DFT results

compound & symmetry & case & theory & remark & result \\
\hline
AlN (aluminium nitride) & - & Si–Li defect pair (Si_{Al}–Li_{Al}), charge 0, spin 1/2, about C1 symmetry, nucleus: Al with 4 N at 1.87 to 1.91 Å, 1.89 Å from the atom with the most spin, the lower in isotropic coupling's size of 2 such & r2SCAN on HSE06 geometries & - & quadrupole coupling eQVzz/h of ²⁷Al 5.24 MHz; net spin on the atom (in its Voronoi cell) -0.005 electrons \\
h-boron nitride & P63/mmc & Be–Al defect pair (Be_{B}–Al_{B}), at the measured lattice, charge 0, spin 1/2, about C1 symmetry, nucleus: Al with 4 N at 1.75 to 2.03 Å, part of the defect, 1.79 Å from the atom with the most spin & PBEsol on HSE06 geometries & the sign means little, as η is near 1 & quadrupole coupling eQVzz/h of ²⁷Al -12.3 MHz \\